DFT (r2SCAN) run on cobalt silicide CoSi2 in Fm-3m, interstitial phosphorus diffusion, P on a Co site with the Co atom pushed out at rest, highest saddle for 3D diffusion, P coordinated by 3 Si and 3 Co, host Si displaced from lattice sites finished: vibrational energy ħω of P in the fixed host (lower of two modes across the path) = 48 meV, vibrational energy ħω of P in the fixed host (higher of two modes across the path) = 63 meV
DFT (r2SCAN) run on an extra Bi atom in amorphous Pd80Si20, relaxed from the largest voids, mean over sites (remark: a learned potential made the glass) finished: Bader charge of Bi (at the easiest hop's saddle) = 0.63 e, Bader volume of Bi (at the easiest hop's saddle) = 19.8 Å³, magnetic moment of Bi (at the easiest hop's saddle) = 0 μB, distance from Bi to its nearest atom (at the easiest hop's saddle) = 2.65 Å
DFT (r2SCAN) run on gallium antimonide GaSb in F-43m, biaxial tension, εxx = εyy, σzz = 0, z ⊥ (111) finished: in-plane normal stress (along [1-10], at the highest stress, positive in tension) = 9.37 GPa, in-plane normal stress (perpendicular to [1-10] in the plane, at the highest stress, positive in tension) = 9.37 GPa, shortest Ga-Sb distance (among the unstrained crystal's neighbours, at the highest stress) = 2.66 Å, longest Ga-Sb distance (among the unstrained crystal's neighbours, at the highest stress) = 3.07 Å
ωB97M-V//ωB97X-D3(BJ) run on gas-phase insertion reaction of SiF2 with RuF5 giving Ru(SiF3)F4 (remark: this method missed its lab check on transition metals' reaction enthalpies; a species has a lower, rearranged form) finished: reaction enthalpy at 298 K = -413.1 kJ/mol, Gibbs energy of reaction at 100 °C and 1 bar = -350.2 kJ/mol, Gibbs energy of reaction at 200 °C and 1 bar = -332.3 kJ/mol, Gibbs energy of reaction at 300 °C and 1 bar = -314.5 kJ/mol, Gibbs energy of reaction at 400 °C and 1 bar = -296.7 kJ/mol
RPBE//rev-vdW-DF2 run on O3* → O2* + O* on Ru(0001) precovered with 2.9 PF3/nm², 1.02 nm² surface supercell (remark: not checked against measurements; an adsorbed state may be short-lived; only a state on top of the layer, and a chemisorbed one may have been missed; it may split as it lands) finished: reaction energy (each species adsorbed separately) = -5.28 eV
DFT (PBEsol) run on monoclinic (P21/c) HfO2 with Sc on 6.25% of the cation sites and Mo on 3.12% of the cation sites, stress-free, one quasi-random Hf29Sc2MoO64 cell (remark: not checked against measurements) finished: shortest edge of the pseudocubic cell = 5.088 Å, middle edge of the pseudocubic cell = 5.169 Å, longest edge of the pseudocubic cell = 5.265 Å
ωB97M-V/SMD//B3LYP-D4 with no outer waters run on the aqueous equilibrium [TeO(OH)2(H2O)] + H3PO4 ⇌ [Te(H2PO4)(OH)3] + H2O, ligand, in any protonation state: phosphate (remark: not checked against measurements, and ωB97M-V/SMD's mean absolute error on binding constants is 9.3 log units) finished: log10 of the equilibrium constant at 25 °C = 4.1, standard Gibbs energy of reaction at 25 °C = -23.4 kJ/mol
ωB97X-D3(BJ) run on Rh(CH2CHCH2)3 + GeH4 → RhH(CH2CHCH2)2 + GeH3CH2CHCH2 ligand-exchange transition state in the gas phase, singlet reaction channel finished: Rh-C distance (breaking bond) = 2.11 Å, Rh-C Mayer bond order (breaking bond) = 1.42, Ge-H distance (breaking bond) = 2.51 Å, Ge-H Mayer bond order (breaking bond) = 0.08, Rh-H distance (forming bond) = 1.56 Å, Rh-H Mayer bond order (forming bond) = 0.78
HISS + one-dimensional multiphonon theory with HSE06 coupling run on ordered Hf0.5Zr0.5O2 in Pc, vacancy–vacancy defect pair (V_O–V_O), two O sites: 2 Hf + 2 Zr at d̄ = 2.19 Å, and 2 Hf + 2 Zr at d̄ = 2.19 Å, M = 1 μB (q = -1), 0 μB (q = -2), metastable at q = -2 (remark: one charge is never the lowest (negative U); such values missed their lab check badly, and real capture can be far faster) finished: direct multiphonon capture cross-section at 300 K (electron capture at charge -1) = 5.7e-17 cm²
PBEsol on HSE06 geometries run on monoclinic HfO2, strontium–vacancy defect pair (Sr_Hf–V_O), charge +1, spin 1/2, on the O site with 3 Hf at a mean 2.08 Å, about C1 symmetry, nucleus: Hf with 7 O at 2.02 to 2.26 Å, 4.19 Å from the atom with the most spin (remark: this charge is never the stable one; the isotropic part lacks core polarization) finished: isotropic ¹⁷⁷Hf hyperfine coupling a = -0.39 MHz, axial ¹⁷⁷Hf hyperfine coupling b (A∥ = a + 2b) = 1.21 MHz
DD-PBE0 on HSE06 geometries run on cubic diamond (C), substitutional ruthenium (Ru_C), charge +1, spin 1/2, about D2d symmetry, nucleus: C with 4 C at 1.52 to 1.56 Å, 2.57 Å from the atom with the most spin, mean of 4 alike finished: isotropic ¹³C hyperfine coupling a = 30.2 MHz, axial ¹³C hyperfine coupling b (A∥ = a + 2b) = 4.15 MHz, net spin on the atom (in its Voronoi cell) = 0.029 electrons
HSE06-D3//r2SCAN+rVV10 run on NH2 on the clean zb-ZnS(110) surface, intact molecule, surface coverage 0.82 nm^-2 (remark: the same calculation in r2SCAN+rVV10 missed its lab check) finished: adsorption energy (negative if bound) = -1.10 eV
BEEF-vdW on rev-vdW-DF2 geometries run on clean Nb(110), ordered monolayer of the carboxylic acid C19H38O2 (R-COOH → RCOO* + ½ H2, R = octadecyl), packing density 3.72 molecules/nm², 2 per supercell (remark: not checked against measurements; a carboxylate has bent over, and binds through its carbon too) finished: reaction energy per molecule (from the uncoated surface and the gas, negative if favourable) = -3.89 eV
rev-vdW-DF2 run on clean Ag(111), ordered monolayer of the carboxylic acid C7H5F9O2 (R-COOH → RCOO* + ½ H2, R = 1H,1H,2H,2H-perfluorohexyl) (remark: this kind of calculation missed its lab check) finished: packing density with the lowest energy per molecule (out of 2.32, 2.78 and 3.47) = 3.47 molecules/nm²
PBE0-D3(BJ)//ωB97X-D3(BJ) (ωB97X-V for some structures) run on intermediate species in the vapor-phase ligand exchange of Co(CH2CHCH2)(CO)3 with AlH(CH3)2 producing CoH(CO)3 and Al(CH2CHCH2)(CH3)2, spin singlet, new bonds made and old ones not yet broken, off-path (remark: not checked against measurements) finished: enthalpy at 298 K relative to the separated reactants = -58.4 kJ/mol
DD-RSH-CAM run on 2H-MoTe2 in P63/mmc, Bi on Mo's site (remark: a charge may not be stable; this method missed its lab check on levels) finished: zero phonon line (electron capture at charge 0) = 0.61 eV, relaxation energy (electron capture at charge 0) = 0.01 eV, emission peak if radiative (electron capture at charge 0) = 0.60 eV, emission width at 300 K (electron capture at charge 0) = 0.05 eV